Q: What does PBE+D3(BJ) give for SiO2 (silicon(IV) oxide) in P6222 (under uniaxial strain of +1.5% in the [1-100] direction) (remark: doubtful)?
A: The hole mass (harmonic mean over directions) is 2.480 m_e.

Task: estimate the DFT-PBEsol result for N2OTi2 in Cmc21 (remark: doubtful).
Answer: hole mass (harmonic mean over directions) 1.808 m_e

Task: estimate the DFT (LDA) result for a sheet of Sc2Ge2Se5 (+2% biaxial strain in its plane) (remark: doubtful).
Answer: hole mass (harmonic mean over directions) 0.433 m_e

Q: What does vdW-DF-cx+U give for Pb6SSe5 in Cm?
A: The hole mass (harmonic mean over directions) is 0.270 m_e.

Q: What does DFT-PBEsol give for a two-dimensional structure of ordered W0.25Mo0.75S2?
A: The hole mass (harmonic mean over directions) is 0.527 m_e.

Task: estimate the PBE+D3(BJ) result for ordered Hf0.75Zr0.25S2 in C2/m (+1.5% (100) biaxial strain).
Answer: hole mass (harmonic mean over directions) 0.667 m_e, energy relative to the unstrained cell 4.768 meV/atom and mean in-plane stress, positive in tension 2.392 GPa

Task: estimate the DFT-PBE result for AlInN4Sc2 in R-3m.
Answer: hole mass (harmonic mean over directions) 0.634 m_e

Q: What does DFT (LDA) give for beta-trisilicon tetranitride (+2% (11-20) biaxial strain)?
A: The hole mass (harmonic mean over directions) is 0.973 m_e.